DFT results

Compound & Space group & Functional & Volume per atom [Å³/atom] \\
\hline
Au$_2$Mo & Fd$\bar{3}$m, no. 227 & r²SCAN & 17 \\
HfSSe$_3$Sn & P3m1, no. 156 & PET-OMat-S+D3(BJ) (machine-learned potential) & 24 \\